Simulation summary

crystal	symmetry	system	theory	remark	E$_{surf}$ [J/m2]
cubic La$_{6}$In$_{2}$N(111) surface	Fm$\bar{3}$m	thickness t = 5.8 Å	HSE06	doubtful: it includes the strain energy of another functional's geometry	0.77
rhombohedral Mg$_{4}$Cu$_{2}$Zn(0001) surface	R$\bar{3}$m	thickness t = 7.0 Å	r²SCAN	-	0.87